DFT results

Crystal; Space group; System; measured; Method; Remark; Result
hexagonal TaSe2 (tantalum diselenide); P6_3/mmc; two-dimensional structure, 3-layer-thick film; -; PBE+D3(BJ); -; cleaving energy 0.58 J/m²
rhombohedral RuRh(11-20) slab; R-3m; 5.3 Å thick; -; GGA-PBE; -; surface formation energy 2.78 J/m²
rhombohedral GaAl4As5; R3m; germanium substitutional on arsenic (Ge_As) (site 2 of 5), 1-in-15 replacement; -; GGA-PBE; doubtful: it includes the strain energy of another functional's geometry; ΔE_sub 1.83 eV
stishovite (silicon dioxide); P4_2/mnm; (1 0 0) facet, 18.9 Å thick; SiO2 (phase not stated): mean surface energy = 0.287 J/m²; GGA-PBEsol; -; surface formation energy 1.29 J/m²